Computed values

formula; case; method; remark; electronic energy of the pre-reaction complex with respect to the separated reactants [kJ/mol]; ΔE‡_el (separated reactants → TS1, Sc-F bond formation) [kJ/mol]; electronic energy ΔE of intermediate 1 (bond unbroken, new ligand other than H₂O on the metal centre) with respect to the free reactants [kJ/mol]; electronic energy of the second transition state (formation of the Sc–F bond) with respect to the isolated reactants [kJ/mol]; IM2 electronic energy vs. isolated reactants (non-water ligand added to metal, target bond unbroken) [kJ/mol]; TS3 electronic energy relative to the sum of the isolated reactant energies (2-fold H transfer) [kJ/mol]
cleavage of the Sc–O bond of the scandium silicate cluster model Sc(OH)₂(H₂O)-OSi(OH)₃ by HF₂⁻ in water; 3 further explicit waters, etchant at 1 mol/L, a path on which the metal first binds the new group; ωB97M-V/SMD//B3LYP-D4; "this method missed its lab check; includes the metal's uptake of water; the metal may hold too few waters; forms with a further bridge, which can be much lower, were left out"; -157.4; -150.4; -188.1; -149.4; -208.5; -161.0